With r²SCAN+rVV10, we obtain for single Li atom on suspended single-layer GaS with one V_S in the top face (adsorbed state for incidence from below) (remark: this method missed its lab check) a height above the sheet's mid-plane of -3.68 Å. With r²SCAN+rVV10, we obtain for Cr single atom + 21.8° 5/7 tilt GB (B-B bonds) in free-standing h-BN monolayer (adsorbed state for incidence from below) (remark: this method missed its lab check) a height above the sheet's mid-plane of -2.23 Å. Calculations on one W atom on free-standing monolayer 1H-WSe2 with two neighbouring Se vacancies in the upper face (where it lands from above) with r²SCAN+rVV10 (remark: this method missed its lab check) yield a height above the sheet's mid-plane of 1.74 Å. With r²SCAN+rVV10, we obtain for one Li atom on free-standing monolayer 1H-WS2 with a vacancy of one W and three of its S neighbours (cut from the upper face) (at the transition state for passing through) a height above the sheet's mid-plane of -0.70 Å, a Bader charge of Li of 0.86 e, a Hirshfeld moment of Li of 0.03 μB, a net spin moment of 1 μB, a shortest Li-S distance of 2.21 Å and a shortest Li-W distance of 2.95 Å. With r²SCAN+rVV10, we obtain for one Xe atom on free-standing monolayer h-BN with a ten-atom hole (two fused rings) whose 8 rim atoms each carry one H (the relaxed defect's two sides differ, and one is called the upper, in its physisorption well on the upper side) a height above the sheet's mid-plane of 2.59 Å, a lateral distance from the defect's centre of 0.41 Å, a Bader charge of Xe of 0.01 e, a shortest distance from the guest Xe to the sheet's H of 3.41 Å, a shortest distance from the guest Xe to the sheet's N of 3.94 Å and a largest displacement of an atom of the sheet of 0.20 Å. Calculations on individual Cu atom on a free-standing 1H-WSe2 membrane with a single-atom W vacancy (adsorbed state for incidence from below) with r²SCAN+rVV10 (remark: this method missed its lab check) yield a height above the sheet's mid-plane of -0.24 Å. With r²SCAN+rVV10, we obtain for individual Au atom on a free-standing 1H-WSe2 membrane with a single-atom W vacancy (at its adsorption site for approach from above) (remark: this method missed its lab check) a height above the sheet's mid-plane of 0.49 Å. With r²SCAN+rVV10, we obtain for Al adatom on free-standing 1L 1H-WSe2 with a V_W + 3V_Se defect complex of adjacent sites, cut from the upper face (at the site of strongest binding) a height above the sheet's mid-plane of 0.00 Å, a Bader charge of Al of 1.77 e, a Hirshfeld moment of Al of 0.04 μB, a net spin moment of 1 μB, a shortest Al-Se distance of 2.44 Å and a shortest Al-W distance of 2.71 Å.